{"formula": "Li4HfS4", "sg": "I-42m, No. 121", "xc": "r2SCAN meta-GGA", "m_e* [m_e]": 0.72}
{"formula": "C2H4O2SSe", "sg": "Pc", "xc": "r2SCAN+D3(BJ)", "m_e* [m_e]": 1.01}